Computed values

HfZrNbTe$_6$ (P3m1), -0.8% biaxial strain in the (0001) plane / rVV10 / frequency of the lowest Γ-point optical mode (negative values denote imaginary frequencies) 20.29 cm⁻¹
Ga$_2$AlP$_3$ (I$\bar{4}$m2), +1% biaxial strain in the (001) plane / DD-r2SCANH / calculated lowest direct band-gap energy E$_{dir}$ 2.424 eV
ZrTa$_2$Rh$_9$ (P$\bar{3}$m1) / LDA / density of states within about 0.4 eV of the Fermi energy 0.709 states/eV per atom
Ba$_3$Y (P$\bar{6}$m2) / GGA-PBEsol (remark: doubtful) / Fermi velocity averaged over the Fermi surface 1.930 10⁵ m/s
YPtAuAg (I-4m2), +0.5% uniaxial strain along [001] / GGA-PBEsol / volume per atom 18.2 Å3/atom
BaSr$_2$ZrAl$_2$O$_9$ (P$\bar{3}$m1), -1% biaxial strain in the (0001) plane / GGA-PBEsol / volume per atom 12.0 Å3/atom
TaCo$_2$P$_2$ (P$\bar{3}$m1), on the lattice of ZrCo2P2 / r²SCAN / mean nearest-neighbour distance 2.274 angstrom / ⟨d$_{NN}$⟩ (Ta site, 6-fold coordination) 2.645 angstrom
fluorite-type SrCl$_2$, +2.4% biaxial strain in the (111) plane, other dimensions held / GGA-PBEsol / strain energy per atom 6.961 meV per atom / mean in-plane stress (negative in compression) 1.763 GPa
Ge$_3$N$_4$ (P31c), +2.4% uniaxial strain along [11-20] / r2SCAN+D3(BJ) / volume per atom 12.4 Å3/atom
Ba$_3$Sb$_2$O$_8$ (R$\bar{3}$m) / r2SCAN+D3(BJ) / frequency of the lowest Γ-point optical mode (negative values denote imaginary frequencies) -44.66 cm⁻¹ / mean clamped-ion dielectric constant 3.504 / polarization-averaged long-wavelength refractive index 1.872 / optical anisotropy Δn (n$_e$ − n$_o$) 0.046
ScAl$_4$N$_5$ (I$\bar{4}$m2), -1.5% uniaxial strain along [100] / PET-MAD-S 1.6+D3(BJ) (machine-learned potential) / average lattice thermal conductivity at 300 K 110.0 W m⁻¹ K⁻¹ / lattice thermal conductivity κ$_⊥$ (normal to c) at 300 K 141.4 W m⁻¹ K⁻¹ / isotopically pure lattice thermal conductivity κ$_{pure}$ at 300 K, averaged over x, y and z 110.1 W m⁻¹ K⁻¹
SrRhGe3 (I4mm) / SevenNet-0 (machine-learned potential) / frequency of the lowest Γ-point optical mode (negative values denote imaginary frequencies) 62.20 cm⁻¹
AcLuSe3 (Cmcm) / GGA-PBEsol (remark: doubtful) / mean clamped-ion dielectric constant 8.313 / polarization-averaged long-wavelength refractive index 2.883
ScIn2AlN4 (Amm2), at 8 GPa / PET-MAD-S 1.6 (machine-learned potential) / volume per atom 13.3 Å3/atom
HfTaAl$_2$ (P4/mmm) / GGA-PBEsol / volume per atom 17.2 Å3/atom
Li$_2$MgZn (Fm$\bar{3}$m) / HSE / density of states within about 0.2 eV of the Fermi energy 0.318 states/eV per atom / Fermi velocity averaged over the Fermi surface 10.76 10⁵ m/s / G$_{VRH}$ 17.46 GPa / aggregate Young's modulus Y (VRH) 43.94 GPa / single-crystal elastic constant C11 38.56 GPa / single-crystal elastic constant C12 26.22 GPa
ScSb$_3$SeTe$_5$ (R3m) / vdW-DF2 / ΔE$_f$ -0.43 eV atom⁻¹
W$_5$TiN$_6$ (P$\bar{6}$m2) / HSE / density of states within about 0.4 eV of the Fermi energy 0.350 states/eV per atom
HfW2O8 (P-3m1), +0.8% biaxial strain in the (0001) plane / DD-r2SCANH / calculated energy gap 6.81 eV
MnRu (Pmma) / PET-OMat-S (machine-learned potential) / highest phonon frequency at q = 0 for the cell used in the calculation 260.8 cm⁻¹
HfPdCuIn (F-43m) / r²SCAN / density of states within about 0.2 eV of the Fermi energy 0.362 states/eV per atom / Fermi velocity averaged over the Fermi surface 5.494 10⁵ m/s / intraband plasma frequency ω$_p$ (isotropic average) 4.291 eV / orientationally averaged ρλ figure of merit 15.96 10⁻¹⁶ Ω m²
Mg$_2$STe (R3m), +4.5% biaxial strain in the (0001) plane / GGA-PBEsol / frequency of the lowest Γ-point optical mode (negative values denote imaginary frequencies) 63.97 cm⁻¹ / average lattice thermal conductivity at 300 K 6.737 W m⁻¹ K⁻¹ / lattice thermal conductivity κ$_⊥$ (normal to c) at 300 K 7.191 W m⁻¹ K⁻¹ / c-axis phonon thermal conductivity κ$_{ph}$ at T = 300 K 5.828 W m⁻¹ K⁻¹ / isotopically pure lattice thermal conductivity κ$_{pure}$ at 300 K, averaged over x, y and z 6.996 W m⁻¹ K⁻¹
SrPtAs$_2$O$_8$ (C2/m) / r²SCAN / harmonic average of the effective mass of holes over crystal directions 2.539 m₀
Ta2Zr2GeSi (P4mm) / r²SCAN (remark: without LO-TO splitting) / top zone-centre optical mode 382 cm⁻¹